Calculated properties

| Crystal | Space group | Functional | Calculated optical absorption onset relative to E$_g$ [eV] | Direct optical absorption onset E$_{onset}$ at 10 μm⁻¹ [eV] | 589 nm absorption coefficient due to k-conserving transitions [per μm] | Photovoltaic efficiency limit of a 0.5 μm film from direct optical transitions [%] |
|---|---|---|---|---|---|---|
| Rb3TlNp2Se6 | C2/m | r2SCAN+rVV10 shifted to the HSE06 gap | 0.21 | 2.60 | 6.7 | 26.5 |
| rubidium potassium ruthenium fluoride RbKRuF$_6$ | P312 | r2SCAN shifted to the HSE06 gap | 0.08 | 6.41 | 0.00 | 1.3 |